DFT results

At the rev-vdW-DF2 level, an atomic O overlayer on Ru(10-10) (10.1 O atoms/nm²) (remark: this method missed its lab check on pure metals) shows a mean E_ads per O from H2O(g) with release of H2(g), negative for exothermic adsorption of -0.20 eV.